Simulation summary

When Ir on Ti's site in rutile TiO2 (P42/mnm) (charge +2, spin 3/2, about D2h symmetry, nucleus: Ir with 6 O at 1.89 to 1.94 Å, part of the defect and with the most spin) is calculated with HSE06 (remark: transition-metal guests' couplings missed their lab check; much of the isotropic part may be the PAW potential's error; the PAW potential made test molecules' isotropic parts too large; the orbital term is left out, and may be large; the isotropic part lacks core polarization; in a test radical the isotropic part was over 25% off the all-electron value), the isotropic ¹⁹³Ir hyperfine coupling a is -72.6 MHz.